| Formula | Space group | System | Functional | Remark | Result |
|---|---|---|---|---|---|
| Zr3RuO | Cmcm | (010) surface, ending in half a plane of O over Zr | r2SCAN | - | shift of the outer O atoms toward the vacuum, relative to the slab midplane -0.24 angstrom |
| Ca1 Cu1 O2 | Cmmm | (001) surface plane, top layer a half-occupied layer of Ca, then CuO₂ | r2SCAN | The ionisation energy lies outside the usual range, so it may be wrong | shift of the outer Ca atoms toward the vacuum, relative to the slab midplane -0.39 angstrom |
| Ce5 Tl3 | I4/mcm | (211) surface plane, top layer Ce, then Ce | r2SCAN | - | shift of the outer Ce atoms toward the vacuum, relative to the slab midplane -0.48 angstrom |
| antiperovskite MgCo₃C | - | (110) surface plane, top layer a half-occupied layer of Co, then MgCoC | r2SCAN | - | shift of the outer Co atoms toward the vacuum, relative to the slab midplane -0.12 angstrom |
| S4 Si1 Sn1 Sr1 | P2₁/m | (001) surface plane, top layer Sn, then S | r2SCAN | - | shift of the outer Sn atoms toward the vacuum, relative to the slab midplane -0.73 angstrom |
| BaCo(SeO3)2 | Pnma | (101) surface, ending in Co over O, 2 O and Se | r2SCAN+U | - | shift of the outer Co atoms toward the vacuum, relative to the slab midplane -0.93 angstrom |
| La2W2O9 | P-1 | (010) surface, ending in W over 2 O | r2SCAN | - | shift of the outer W atoms toward the vacuum, relative to the slab midplane -0.28 angstrom |
| Ca3 Sb4 Sr2 | P2₁/c | (100) surface plane, top layer Sb, then Sr | r2SCAN+rVV10 | - | shift of the outer Sb atoms toward the vacuum, relative to the slab midplane -0.08 angstrom |